Computed values

crystal & case & theory & remark & result \\
\hline
bare W(110) & reaction WCl5 → WCl4* + Cl* at a full inhibitor layer of bis(dimethylamino)dimethylsilane (bound by SiMe2(NMe2)2 → SiC4H12N* + C2H6N*; 1.3 per nm²), 1.48 nm² cell & rev-vdW-DF2//r2SCAN+rVV10 & not checked against measurements; the top may be a constrained point on the way into the layer & transition-state energy (relative to the separated reactants) -0.85 eV \\
amorphous Si$_3$N$_4$ with 4.3×10¹⁴ cm⁻² NH$_2$ and 4.3×10¹⁴ cm⁻² NH & reaction N-H* + WF6 → N-WF5* + HF at a full inhibitor layer of acetic acid (bound by AcOH + NH2* → C2H3O2* + NH3; 4.3 per nm²), less one molecule per cell,, lateral cell area: 1.16 nm² & HSE06-D3(BJ)//r2SCAN+rVV10 & not checked against measurements; its edge-sharing tetrahedra may be unusually reactive; one patch of a glass that a learned potential made; the slab has a lower form & transition-state energy (relative to the separated reactants) 0.52 eV; activation barrier (from the adsorbed state) 1.21 eV; shift of the transition-state energy by the inhibitor (inhibited less uninhibited surface, each at its best site) 1.16 eV; reaction energy (from the separated reactants to the adsorbed products) -0.97 eV; reaction energy (from the separated reactants to the separated products) -0.39 eV \\